Calculated properties

- a C dangling bond (backed by three Si) near the interface of SiO2 on the polar faces of 4H-SiC, 0.8 Å into the 4H-SiC from interface 2, the C face, (000-1), of 4H-SiC against SiO2, total charge 0, reaction: C-F → bare C + F in a nearby bond: RPBE + transition-state theory with a kT/h prefactor (remark: one path at one site in one model; not checked against measurements) log10 of the forward rate per second (at 125 °C) -42.4, log10 of the forward rate per second (at 400 °C) -19.6